First-principles data

We ran r2SCAN ΔSCF on r2SCAN+rVV10 geometries on a C atom (in C5HF6O2; bonded to O and 2 C; one of 2 alike) of reacted hexafluoroacetylacetone (enol) (split into C5HF6O2 (on Y) and H (on O)) on fluorinated bixbyite Y2O3(111) surface (3.1 bridging F/nm²) (areal coverage of 0.52 per square nanometer) (remark: its lab check passed, but had no case like this; other products may be lower; less sure, as electrons probably drifted into a level that the hole pulls down) and found that its C 1s core ionization energy (relative to the vacuum level of the surface with no adsorbate, calibrated using one experimental peak) is 292.49 eV.
We ran HSE06 on Si on C's site next to interstitial H in C (Fd-3m) (net spin 0 μB at charge +1 and 1 μB at charge 0, in a metastable form at charge +1) (remark: the pair isn't bound at some charges; such values missed their lab check) and found that its relaxation energy in charge state +1, from the equilibrium geometry of charge state 0 is 0.71 eV and its relaxation energy in charge state 0, from the equilibrium geometry of charge state +1 is 2.08 eV.
When a slab model of the orthorhombic Pca21 Hf0.5Zr0.5O2 (001) surface (free-standing, 6 cation layers) (polar axis: c, cation order: alternating Hf/Zr planes, substitution: 2 F for one O, substitutions per face: 1 per 26 Å² cell, face labels: by as-cut polarization) is calculated with LDA on r2SCAN+rVV10 geometries (remark: not checked against measurements; the film left that phase as it relaxed, and what it became depends on the search), the slab excess energy over the bulk crystal and isolated HF and H2O at 0 K, divided by the combined area of both faces is -0.065 J/m^2, the energy measured from bulk monoclinic (P21/c) and reservoirs of free HF and H2O at 0 K is 26.0 meV per cation and the difference in vacuum energy level, positively poled face minus negatively poled face is 0.00 eV.
When the reaction Ru(hfac)2(CO)2(g) + 2 AlH3(N(CH3)3)(g) → Ru(s) + 2 AlH2(hfac)(g) + 2 N(CH3)3(g) + 2 CO(g) + H2(g) (hfac: hexafluoroacetylacetonate) is calculated with rev-vdW-DF2 (remark: this method missed its lab check, putting depositions too far uphill), the electronic reaction energy ΔEr is 0.03 eV, the Gibbs reaction energy at 200 °C, all gases at 1 bar each is -3.22 eV, the Gibbs reaction energy at 300 °C, all gases at 1 bar each is -3.83 eV and the Gibbs reaction energy at 400 °C, all gases at 1 bar each is -4.44 eV.